Simulation summary

gaseous MoO2F2, name: difluorodioxomolybdenum / ωB97M-V without VV10//ωB97X-D3(BJ) (remark: not checked against measurements) / mean electronic polarisability at zero frequency: 6.16 Å3
gaseous Pt(CO)2, name: dicarbonylplatinum / ωB97M-V without VV10//ωB97X-D3(BJ) (remark: not checked against measurements) / mean electronic polarisability at zero frequency: 10.4 Å3
gaseous Rh(dmae), name: (2-dimethylaminoethoxo)rhodium / ωB97M-V without VV10//ωB97X-D3(BJ) (remark: not checked against measurements; a ground state's spin is unsure; spin-contaminated) / mean electronic polarisability at zero frequency: 14.6 Å3
gaseous NiH(dmap), name: (1-dimethylamino-2-propoxo)hydridonickel / ωB97M-V without VV10//ωB97X-D3(BJ) (remark: not checked against measurements) / mean electronic polarisability at zero frequency: 15.4 Å3
gaseous InCl2(NH3), name: amminedichloroindium / ωB97M-V without VV10//ωB97X-D3(BJ) (remark: not checked against measurements) / mean electronic polarisability at zero frequency: 12.5 Å3
gaseous MgMe2, name: dimethylmagnesium / ωB97M-V without VV10//ωB97X-D3(BJ) (remark: not checked against measurements) / mean electronic polarisability at zero frequency: 8.41 Å3
gaseous HfCl2(NEt2), name: dichloro(diethylamido)hafnium / ωB97M-V without VV10//ωB97X-D3(BJ) (remark: not checked against measurements) / mean electronic polarisability at zero frequency: 19.7 Å3
gaseous BCl2(SMe), name: dichloro(methanethiolato)borane / ωB97M-V without VV10//ωB97X-D3(BJ) (remark: not checked against measurements) / mean electronic polarisability at zero frequency: 11.3 Å3